Calculations on the neutral gold vacancy (site 2 of 3) in Pd6Au5Al (Immm) (24-atom host supercell) with DFT (r2SCAN) yield a density of states within about 0.4 eV of the Fermi level of 0.410 states/eV per atom.
With DFT (PBEsol), we obtain for Si substituting for In in La3InO (R-3m) (1 in 7) a density of states within about 0.4 eV of the Fermi level of 0.729 states/eV per atom.
Calculations on the neutral aluminum vacancy (8-fold site) in CaFe2Al3 (Cmcm) (24-atom host supercell) with DFT (r2SCAN) yield a density of states within about 0.4 eV of the Fermi level of 0.596 states/eV per atom, a spin polarisation near the Fermi level of -30.23 %, a net spin moment of the cell of 14.29 μB and a largest spin moment on one atom of 2.171 μB.
Calculations on a copper atom occupying a cobalt lattice site (site 4 of 7) in Co7Pd2Ni (P3m1) (14.3% Cu doping) with DFT (LDA) yield a density of states within about 0.4 eV of the Fermi level of 0.970 states/eV per atom, a spin polarisation near the Fermi level of -60.09 %, a net spin moment of the cell of 11.28 μB and a largest spin moment on one atom of 1.812 μB.
With DFT (LDA), we obtain for a hafnium atom occupying a scandium lattice site in L21 ScNi2Ga (on 1 of 8 sublattice sites) a density of states within about 0.4 eV of the Fermi level of 0.650 states/eV per atom.
With DFT (LDA), we obtain for an iodine atom occupying a sulfur lattice site (site 4 of 10) in Hf2Zr2NbS10 (P3m1) (on 1 of 30 sublattice sites) a density of states within about 0.4 eV of the Fermi level of 0.293 states/eV per atom.
With DFT (PBEsol), we obtain for a potassium atom occupying a strontium lattice site in Sr2AuZn4Ge3 (C222) (on 1 of 6 sublattice sites) a density of states within about 0.4 eV of the Fermi level of 0.306 states/eV per atom.
With DFT (r2SCAN), we obtain for a tellurium atom occupying a tantalum lattice site (site 2 of 2) in 6R-TaSe2 (on 1 of 8 sublattice sites) a density of states within about 0.4 eV of the Fermi level of 0.439 states/eV per atom.